1. Au-Ag-Cu-Zn compound Au2AgCu2Zn2 (C2/m, no. 12): PET-OMAD-S (machine-learned potential) lowest Γ-point phonon frequency excluding acoustic modes (imaginary reported as negative) 64.83 1/cm
2. HfZr7C4P (R3m): MACE-MPA-0 (machine-learned potential) lowest Γ-point phonon frequency excluding acoustic modes (imaginary reported as negative) 104.1 1/cm
3. Hf4Cr3C2N5 (R3m, no. 160): SevenNet-0 (machine-learned potential) lowest Γ-point phonon frequency excluding acoustic modes (imaginary reported as negative) -50.71 1/cm
4. Na2UO4 (sodium uranium oxide) (Cmmm, no. 65): GGA-PBEsol lowest Γ-point phonon frequency excluding acoustic modes (imaginary reported as negative) 69.20 1/cm
5. K2MgCoH6 (potassium magnesium cobalt hydride) (P-3m1, no. 164): GGA-PBEsol lowest Γ-point phonon frequency excluding acoustic modes (imaginary reported as negative) 97.26 1/cm
6. Cd2Zn4Se3S3 (P1, no. 1): Stillinger-Weber (force field) lowest Γ-point phonon frequency excluding acoustic modes (imaginary reported as negative) 86.94 1/cm
7. Ni-Mg compound Ni8Mg (I4/mmm, no. 139): EAM (force field) lowest Γ-point phonon frequency excluding acoustic modes (imaginary reported as negative) 96.55 1/cm
8. C28H14Cl2N4 (P-1), +1.5% biaxial strain in the (001) plane: r2SCAN+D3(BJ) lowest Γ-point phonon frequency excluding acoustic modes (imaginary reported as negative) 44.08 1/cm
9. RbNiO6I (P312, no. 149): GGA-PBEsol lowest Γ-point phonon frequency excluding acoustic modes (imaginary reported as negative) 68.94 1/cm
10. B2 WMo, +1% equibiaxial strain in (001): optB88-vdW lowest Γ-point phonon frequency excluding acoustic modes (imaginary reported as negative) 165.4 1/cm
11. Na3VTe4 (R3m): GGA-PBEsol lowest Γ-point phonon frequency excluding acoustic modes (imaginary reported as negative) 53.99 1/cm
12. AlPSiS (P3m1, no. 156): PET-OMAD-S+D3(BJ) (machine-learned potential) lowest Γ-point phonon frequency excluding acoustic modes (imaginary reported as negative) 73.29 1/cm
13. Hf-Mn-Cu compound Hf5Mn4Cu (P4/mmm, no. 123): MACE-MPA-0 (machine-learned potential) lowest Γ-point phonon frequency excluding acoustic modes (imaginary reported as negative) 44.26 1/cm
14. Fe-Mn compound Fe2Mn (Immm, no. 71): r²SCAN (remark: not the ground state; doubtful) lowest Γ-point phonon frequency excluding acoustic modes (imaginary reported as negative) 123.9 1/cm
15. InV4NiSe8 (F-43m): PET-OMat-S (machine-learned potential) lowest Γ-point phonon frequency excluding acoustic modes (imaginary reported as negative) 82.10 1/cm
16. GaSiO3 (P-31m, no. 162): GGA-PBEsol lowest Γ-point phonon frequency excluding acoustic modes (imaginary reported as negative) 183.5 1/cm, mean high-frequency relative permittivity 3.520, directionally averaged long-wavelength refractive index 1.876, birefringence Δn (n_e − n_o) 0.075
17. U-Co-Ga compound UCoGa5 (P4/mmm, no. 123), under uniaxial strain of +3% in the [001] direction: HSE06 lowest Γ-point phonon frequency excluding acoustic modes (imaginary reported as negative) 108.4 1/cm
18. Hf2IrPtCu2Al2 (P-4m2): PET-OMat-S (machine-learned potential) lowest Γ-point phonon frequency excluding acoustic modes (imaginary reported as negative) 19.78 1/cm
19. Rh-Al compound Rh5Al3 (Cmmm, no. 65): MACE-MPA-0 (machine-learned potential) lowest Γ-point phonon frequency excluding acoustic modes (imaginary reported as negative) -30.22 1/cm
20. BaAl2GeO6 (R-3, no. 148): SevenNet-l3i5 (machine-learned potential) lowest Γ-point phonon frequency excluding acoustic modes (imaginary reported as negative) 66.64 1/cm
21. TiWCo5Pt (Pmm2): GGA-PBEsol lowest Γ-point phonon frequency excluding acoustic modes (imaginary reported as negative) 120.2 1/cm
22. YGeTeO6 (P312, no. 149): MACE-MPA-0 (machine-learned potential) lowest Γ-point phonon frequency excluding acoustic modes (imaginary reported as negative) 48.98 1/cm
23. RuAuF6 (ruthenium gold fluoride) (R-3m, no. 166): SevenNet-0 (machine-learned potential) lowest Γ-point phonon frequency excluding acoustic modes (imaginary reported as negative) -62.43 1/cm
24. InAl3O6 (indium aluminum oxide) (C2/m, no. 12): GGA-PBEsol lowest Γ-point phonon frequency excluding acoustic modes (imaginary reported as negative) 125.2 1/cm, mean high-frequency relative permittivity 3.466, directionally averaged long-wavelength refractive index 1.862
25. Ti-Au compound Ti4Au (Fmmm, no. 69): PET-OMat-S (machine-learned potential) lowest Γ-point phonon frequency excluding acoustic modes (imaginary reported as negative) 85.14 1/cm
26. Mo4GeC2As (P-6m2, no. 187): MACE-MPA-0 (machine-learned potential) lowest Γ-point phonon frequency excluding acoustic modes (imaginary reported as negative) 69.53 1/cm
27. Ni-Cu-Zn compound Ni3Cu2Zn3 (Immm, no. 71): PET-OMat-S (machine-learned potential) lowest Γ-point phonon frequency excluding acoustic modes (imaginary reported as negative) -47.55 1/cm
28. C16H22O8 (P-1, no. 2): PET-OMat-S+D3(BJ) (machine-learned potential) lowest Γ-point phonon frequency excluding acoustic modes (imaginary reported as negative) 58.30 1/cm
29. In3AlP2Sb2 (Amm2, no. 38): GGA-PBEsol lowest Γ-point phonon frequency excluding acoustic modes (imaginary reported as negative) 33.21 1/cm
30. TaWV2C4 (tantalum tungsten vanadium carbide) (C2/m, no. 12): GGA-PBEsol lowest Γ-point phonon frequency excluding acoustic modes (imaginary reported as negative) -35.64 1/cm
31. Sc3InAl2N6 (scandium indium aluminum nitride) (Amm2, no. 38): PET-MAD-S 1.6 (machine-learned potential) lowest Γ-point phonon frequency excluding acoustic modes (imaginary reported as negative) -130.8 1/cm
32. C7H12Cl6N6O6 (C2, no. 5), under an applied pressure of 3 GPa: HSE06+D3(BJ) lowest Γ-point phonon frequency excluding acoustic modes (imaginary reported as negative) 54.45 1/cm